## CrPd₂Au in P4/mmm, #123
r2SCAN+SOC results
magnetic moment: 0.91 μ_B/atom

## Fe5O8 in C2/m
r²SCAN results
magnetic moment: 1.38 μ_B/atom

## MoMn₂Al (110) surface in Fm3̄m, #225, 6.2 Å film
PBEsol results
magnetic moment: 0.67 μ_B/atom

## BaEr2NiO5 in Immm
HISS results
magnetic moment: 0.89 μ_B/atom

## Fe₃Al, (101̄0) slab, about 9 Å thick ({10-10} on the underlying hexagonal axes), with Mn for the outermost Fe
PBEsol results
magnetic moment: 1.24 μ_B/atom

## La2RuFeSi4 in Amm2, (010) surface, 8.4 Å film
PBEsol results
magnetic moment: 0.09 μ_B/atom

## L10 FeNi (110) surface, 7.0 Å film
mBEEF results
magnetic moment: 1.84 μ_B/atom

## CoFe, (110) slab, about 8 Å thick, with Ru for the outermost Fe
PBEsol results
magnetic moment: 1.90 μ_B/atom

## VAlF5 in Immm, (001) surface, 3.8 Å film
r²SCAN results
magnetic moment: 0.43 μ_B/atom

## FeCoPt (112̄0) surface in P6̄m2, #187, 6.1 Å film
r²SCAN results
magnetic moment: 1.82 μ_B/atom

## CrMn2Si in Fm-3m, (110) surface, 3.9 Å film
LDA results
remark: doubtful
magnetic moment: 0.46 μ_B/atom

## CoCuAgAl₂ in Cmcm, #63
PBEsol+SOC results
magnetic moment: 0.32 μ_B/atom